DFT results

Crystal & Space group & Functional & Result \\
\hline
KMgBi & P63/mmc & r2SCAN meta-GGA & volumetric mass density 4.12 g/cm^3; decomposition energy (negative if stable) 124 meV/atom; cohesive energy Ec 2.12 eV atom⁻¹ \\
AgAl₂O₄ & P2/m & r2SCAN meta-GGA & volumetric mass density 4.81 g/cm^3; cohesive energy Ec 5.39 eV atom⁻¹ \\
Ge₃Hf₁₄N₁₂ & P6̄m2 & r2SCAN meta-GGA & volumetric mass density 12.84 g/cm^3; decomposition energy (negative if stable) 81 meV/atom; cohesive energy Ec 7.06 eV atom⁻¹; DOS at EF 0.29 per eV per atom \\
SnGe9 & P21 & r2SCAN+rVV10 & volumetric mass density 5.43 g/cm^3; decomposition energy (negative if stable) 24 meV/atom; cohesive energy Ec 3.98 eV atom⁻¹ \\
C₄CuHf₂N₂Ta₃ & R3̄m & r2SCAN meta-GGA & volumetric mass density 12.00 g/cm^3; cohesive energy Ec 7.55 eV atom⁻¹; DOS at EF 0.187 per eV per atom \\
FeMnOs₂ & Ama2 & r2SCAN meta-GGA & volumetric mass density 15.46 g/cm^3; decomposition energy (negative if stable) 83 meV/atom; cohesive energy Ec 5.96 eV atom⁻¹; DOS at EF 0.70 per eV per atom \\
ilmenite AgO₃Sb & R3̄ & r2SCAN meta-GGA & volumetric mass density 6.66 g/cm^3; decomposition energy (negative if stable) 16 meV/atom; cohesive energy Ec 3.89 eV atom⁻¹ \\
Hf₆O & R3̄ & r2SCAN meta-GGA & volumetric mass density 13.28 g/cm^3; decomposition energy (negative if stable) -23 meV/atom; cohesive energy Ec 6.73 eV atom⁻¹; DOS at EF 0.26 per eV per atom \\
double perovskite Ca₂MgO₆W & - & r2SCAN meta-GGA & volumetric mass density 5.53 g/cm^3; decomposition energy (negative if stable) -28 meV/atom; cohesive energy Ec 6.10 eV atom⁻¹ \\
Ac₃Cu₄Si₄ & P4̄m2 & r2SCAN meta-GGA & volumetric mass density 7.57 g/cm^3; decomposition energy (negative if stable) 7 meV/atom; cohesive energy Ec 4.63 eV atom⁻¹; DOS at EF 0.38 per eV per atom \\
Au₇Li & I4/mmm & r2SCAN meta-GGA & volumetric mass density 16.93 g/cm^3; decomposition energy (negative if stable) 2 meV/atom; cohesive energy Ec 3.38 eV atom⁻¹; DOS at EF 0.24 per eV per atom \\
N₈Sb₃Sc₉ & P3̄m1 & r2SCAN meta-GGA & volumetric mass density 5.05 g/cm^3; decomposition energy (negative if stable) 61 meV/atom; cohesive energy Ec 5.90 eV atom⁻¹; DOS at EF 0.17 per eV per atom \\
Bi₆Na₅Te₁₂ & P3̄m1 & r2SCAN+rVV10 & volumetric mass density 6.42 g/cm^3; decomposition energy (negative if stable) 27 meV/atom; cohesive energy Ec 2.78 eV atom⁻¹; DOS at EF 0.25 per eV per atom \\
Hf13Mo3N16 & R3m & r2SCAN meta-GGA & volumetric mass density 12.95 g/cm^3; decomposition energy (negative if stable) 108 meV/atom; cohesive energy Ec 7.12 eV atom⁻¹; DOS at EF 0.26 per eV per atom \\
Cd4PoTe3 & I-42m & r2SCAN+rVV10 & volumetric mass density 6.12 g/cm^3; decomposition energy (negative if stable) 2 meV/atom; cohesive energy Ec 2.37 eV atom⁻¹ \\
Ge₃₀Sb₇ & P2/m & r2SCAN+rVV10 & volumetric mass density 5.46 g/cm^3; decomposition energy (negative if stable) 62 meV/atom; cohesive energy Ec 3.76 eV atom⁻¹; DOS at EF 0.10 per eV per atom \\